Computed values

Calculations on the transition state in the aqueous oxidation of the Ge-Ge bond of GeH(GeH3)(OH)-GeH3 (a cluster model of germanium) by H2O2 with NH3 (3 further explicit waters, etchant at 1 mol/L, its parts already together, one-step oxidation; at this point: 2 Ge-O bonds form, Ge-Ge breaks, O-O breaks and H transfer) with ωB97M-V/SMD//B3LYP-D4 yield a Ge-Ge Wiberg bond order (bond to the leaving group) of 0.64, an intrinsic atomic orbital charge on the central Ge of 0.76 e, an intrinsic atomic orbital charge on the leaving Ge of 0.12 e and a Ge-O Wiberg bond order (forming bond) of 0.55.

Calculations on the intermediate in the aqueous oxidation of the Ge-Ge bond of Ge(GeH3)(OH)F-GeH3 (a cluster model of germanium) by HO2⁻ (3 further explicit waters, etchant at 1 mol/L, multistep oxidation; at this point: adduct) with ωB97M-V/SMD//B3LYP-D4 yield a Ge-Ge Wiberg bond order (bond to the leaving group) of 0.91, an intrinsic atomic orbital charge on the central Ge of 0.96 e and an intrinsic atomic orbital charge on the leaving Ge of 0.23 e.

Calculations on the second transition state in the aqueous cleavage of the Ge-Ge bond of GeH₂(GeH₃)-GeH₃ (a cluster model of germanium) by HF₂⁻ (6 further explicit waters, etchant at 1 mol/L, direct path with no adduct; at this point: H transfer) with ωB97M-V/SMD//B3LYP-D4 yield a Ge-Ge Wiberg bond order (bond to the leaving group) of 0.04, an intrinsic atomic orbital charge on the central Ge of 0.69 e and an intrinsic atomic orbital charge on the leaving Ge of -0.11 e.